Calculated properties

## polar orthorhombic (Pca2_1) Hf0.5Zr0.5O2, La on 3.12% of cation sites, Ga on 3.12% of cation sites, compensating O vacancies on 1.56% of O sites, zero external stress, single Hf15Zr15LaGaO63 SQS cell, concerted ferroelectric switching by O migration across the cation layers via Pbcm
HSE06 on r2SCAN+rVV10 geometries results
computed bandgap energy (at the transition state): 5.1 eV

## (Ca, Ge) co-doped layered hexagonal AlN with 8.33% Ca and 8.33% Ge on the cation sites, layers held flat, unstressed, disorder represented by a single Al40Ca4Ge4N48 quasirandom cell
HSE06 on r2SCAN+rVV10 geometries results
remark: this method missed its lab check
computed bandgap energy (counting any defect levels): 3.5 eV

## tetragonal P42/nmc phase of HfO2 with La (12.5% of cation sites) and Ce (6.25% of cation sites), charge-balanced by vacancies on 3.12% of the O sublattice, unstressed, disorder represented by a single Hf26La4Ce2O62 quasirandom cell
HSE06 on r2SCAN+rVV10 geometries results
remark: not checked against measurements; the tetragonal cell is distorted, and is tetragonal only on average
computed bandgap energy (counting any defect levels): 3.2 eV

## monoclinic (P21/c) HfO2 with Mg on 6.25% of the cation sites and compensating vacancies on 3.12% of the O sites, stress-free, one quasi-random Hf30Mg2O62 cell
HSE results
remark: not checked against measurements
computed bandgap energy (counting any defect levels): 5.3 eV